Calculated properties

PET-OMat-S (machine-learned potential) run on CuAl (Pm-3m) finished: total-energy difference E − E_Cmcm = 17.26 meV/atom
rVV10 run on LiTaO3 (P4/mbm) finished: total-energy difference E − E_Cmcm = -108.2 meV/atom